Simulation summary

B3LYP-D4/C-PCM with no outer waters gives aqueous [Ce(H2PO4)3(H2O)6] (tricapped trigonal prismatic, doublet, ligand bound by 3 phosphoryl O, protonated at phosphoryl O ×6; ligand, in any protonation state: phosphate) an internuclear distance between the most positively charged H and the O bonded to it of 0.973 Å, a zero-point energy of 685.3 kJ mol⁻¹ and a CN of Ce of 9.
B3LYP-D4/C-PCM with no outer waters predicts that aqueous [Mn(C2H7NO)2(H2O)2]²⁺ (distorted octahedral, sextet, ligand bound by 2 alcohol OH and 2 amine N, protonated at coordinated alcohol O ×2; ligand, in any protonation state: ethanolamine) has an internuclear distance between the most positively charged H and the O bonded to it of 0.971 Å, a zero-point energy of 652.5 kJ mol⁻¹ and a CN of Mn of 6.